{"compound": "AsClTi", "space_group": "P3m1", "system": "vanadium substitutional on titanium, -1% biaxial strain in the (0001) plane, 1/9 doping", "method": "LDA", "remark": "doubtful", "net spin magnetization integrated over the cell [μ_B]": 0.000, "largest local spin magnetic moment μ_spin [μ_B]": 0.000}